The point defect Sb_Se in trigonal TaWS3Se (space group P3m1, No. 156) (1 in 4) was studied in PBE+D3(BJ) (remark: doubtful), where its density of electronic states g(E) within roughly 0.4 eV on either side of the Fermi level equals 0.497 states/eV per atom. Within GGA-PBE, cubic ordered Ta0.5Nb0.5 (space group Pm-3m, No. 221) is found to have a density of electronic states g(E) within roughly 0.4 eV on either side of the Fermi level of 1.369 states/eV per atom, a Hill shear modulus of 49.90 GPa, an isotropic Young's modulus in the Voigt–Reuss–Hill (VRH) scheme of 137.3 GPa, an enthalpy of mixing ΔH_mix with respect to pure Im-3m niobium and Im-3m tantalum of -2.304 meV per atom, a Poisson's ratio (Hill) of 0.375 and a polycrystalline P-wave velocity of 4.472 km s⁻¹. The neutral point defect V_Au in cubic AuBe (space group P213, No. 198) (32-atom cell) was studied in r2SCAN meta-GGA, where its density of electronic states g(E) within roughly 0.4 eV on either side of the Fermi level equals 0.256 states/eV per atom. Within r2SCAN meta-GGA, tetragonal YPtGa3 (space group I-4m2, No. 119) is found to have a density of electronic states g(E) within roughly 0.4 eV on either side of the Fermi level of 0.364 states/eV per atom. cubic ordered Ta0.75Nb0.25 (space group Fm-3m, No. 225) was studied in GGA-PBE, where its density of electronic states g(E) within roughly 0.4 eV on either side of the Fermi level equals 1.289 states/eV per atom. Within GGA-PBEsol, the point defect Sb_Si in hR3-CaSi2 (under -1.2% of biaxial strain in the (0001) plane, 12.5% Sb) is found to have a density of electronic states g(E) within roughly 0.4 eV on either side of the Fermi level of 0.329 states/eV per atom. Within vdW-DF-C09, the point defect W_Re in cubic ReO3 (1 in 8) is found to have a density of electronic states g(E) within roughly 0.4 eV on either side of the Fermi level of 0.235 states/eV per atom. Within r2SCAN meta-GGA, rock-salt HfC (remark: doubtful) is found to have a density of electronic states g(E) within roughly 0.4 eV on either side of the Fermi level of 0.119 states/eV per atom. The neutral point defect V_Th in hexagonal ThSi (space group P63/mmc, No. 194) (32-atom cell) was studied in r2SCAN meta-GGA, where its density of electronic states g(E) within roughly 0.4 eV on either side of the Fermi level equals 0.765 states/eV per atom. The neutral point defect V_Sr in orthorhombic SrCu2O3 (space group Cmmm, No. 65) (36-atom cell) was studied in r2SCAN meta-GGA, where its density of electronic states g(E) within roughly 0.4 eV on either side of the Fermi level equals 0.279 states/eV per atom. Within r2SCAN meta-GGA, the point defect Ag_Mo (14-fold site) in orthorhombic Ta3WMo2 (space group Amm2, No. 38) (12.5% Ag) is found to have a density of electronic states g(E) within roughly 0.4 eV on either side of the Fermi level of 0.732 states/eV per atom. Within rev-vdW-DF2, the neutral point defect V_W (site 2 of 2) in orthorhombic NbW2MoSe8 (space group Pmm2, No. 25) (24-atom cell) is found to have a density of electronic states g(E) within roughly 0.4 eV on either side of the Fermi level of 0.634 states/eV per atom. Within r2SCAN meta-GGA, the (11-20) surface plane of alpha-NiS (space group P63/mmc, No. 194) (5.1 Å film) is found to have a density of electronic states g(E) within roughly 0.4 eV on either side of the Fermi level of 0.768 states/eV per atom. The point defect Al_Si (next to 1 Co, 6 Ni and 6 Si) in rhombohedral CoNi3Si4 (space group R3, No. 146) (12.5% Al) was studied in r2SCAN meta-GGA (remark: doubtful: the average over energy may be far from the value at the Fermi level itself, and can even change the other way), where its density of electronic states g(E) within roughly 0.4 eV on either side of the Fermi level equals 0.284 states/eV per atom. Within DFT-LDA, the neutral point defect Vac_Si (next to 3 Mo, 5 Si and 2 W) in tetragonal VWMo2Si8 (space group I-4m2, No. 119) (24-atom cell) is found to have a density of electronic states g(E) within roughly 0.4 eV on either side of the Fermi level of 0.439 states/eV per atom. Within DFT-LDA, orthorhombic W2C (space group Pbcn, No. 60) is found to have a density of electronic states g(E) within roughly 0.4 eV on either side of the Fermi level of 0.473 states/eV per atom. Within GGA-PBEsol, a neutral Mn vacancy in La2MnFeSi2 (space group P-4m2) (24-atom cell) is found to have a density of electronic states g(E) within roughly 0.4 eV on either side of the Fermi level of 0.923 states/eV per atom, a spin polarization near the Fermi level of -25.92 %, a net μ_spin per cell of 6.557 μB and a maximum spin magnetic moment on a single atom of 2.620 μB. monoclinic ordered TiGe0.5Si1.5 (space group C2, No. 5) was studied in PW91, where its density of electronic states g(E) within roughly 0.4 eV on either side of the Fermi level equals 0.363 states/eV per atom. hcp Tl (under -1% of biaxial strain in the (0001) plane) was studied in GGA-PBE, where its density of electronic states g(E) within roughly 0.4 eV on either side of the Fermi level equals 0.470 states/eV per atom. orthorhombic Ni6CuIn5 (space group Pmm2, No. 25) was studied in r2SCAN meta-GGA, where its density of electronic states g(E) within roughly 0.4 eV on either side of the Fermi level equals 0.478 states/eV per atom. Within GGA-PBEsol, the point defect Ag_Mg in hexagonal Mg2Sc (space group P63/mmc, No. 194) (1 in 16) is found to have a density of electronic states g(E) within roughly 0.4 eV on either side of the Fermi level of 1.041 states/eV per atom. monoclinic ordered HfTa0.5Nb0.5C2 (space group P2/m, No. 10) was studied in GGA-PBE, where its density of electronic states g(E) within roughly 0.4 eV on either side of the Fermi level equals 0.288 states/eV per atom. Within DFT-LDA, cubic TiCrCo4 (space group F-43m, No. 216) is found to have a density of electronic states g(E) within roughly 0.4 eV on either side of the Fermi level of 1.648 states/eV per atom, a spin polarization near the Fermi level of -1.67 % and a maximum spin magnetic moment on a single atom of 2.345 μB. Within GGA-PBEsol, the neutral point defect Mn_Co in cubic Ti2MnCo (space group Fm-3m, No. 225) (32-atom cell) is found to have a density of electronic states g(E) within roughly 0.4 eV on either side of the Fermi level of 0.590 states/eV per atom. The neutral point defect Sn_i in trigonal ordered Sn0.375Si0.125Ge0.5 (space group P3m1, No. 156) (32-atom cell) was studied in GGA-PBE, where its density of electronic states g(E) within roughly 0.4 eV on either side of the Fermi level equals 0.245 states/eV per atom. Within GGA-PBEsol, tetragonal BaZrAg2Sb4 (space group P4mm, No. 99) (remark: doubtful) is found to have a density of electronic states g(E) within roughly 0.4 eV on either side of the Fermi level of 0.359 states/eV per atom. Within GGA-PBE, monoclinic Be12Ti (space group C2/m, No. 12) is found to have a density of electronic states g(E) within roughly 0.4 eV on either side of the Fermi level of 0.212 states/eV per atom. Within GGA-PBEsol, Re3MoO12 (space group Im-3m) (remark: doubtful) is found to have a density of electronic states g(E) within roughly 0.4 eV on either side of the Fermi level of 0.168 states/eV per atom. Within GFN1-xTB (tight binding), P substituting for Se (site 2 of 7) in TiPt3SSe7 (space group Pm) (1 in 14) is found to have a density of electronic states g(E) within roughly 0.4 eV on either side of the Fermi level of 0.545 states/eV per atom. Within r2SCAN meta-GGA, monoclinic Ti5C2N3 (space group C2/m, No. 12) is found to have a density of electronic states g(E) within roughly 0.4 eV on either side of the Fermi level of 0.320 states/eV per atom. TlAg (space group Pm-3m) was studied in GGA-PBEsol (remark: doubtful), where its density of electronic states g(E) within roughly 0.4 eV on either side of the Fermi level equals 0.344 states/eV per atom and its enthalpy of mixing ΔH_mix with respect to pure Im-3m thallium and Im-3m silver equals 125.1 meV per atom. CaCu5 (space group P6/mmm) was studied in GGA-PBE, where its density of electronic states g(E) within roughly 0.4 eV on either side of the Fermi level equals 0.407 states/eV per atom.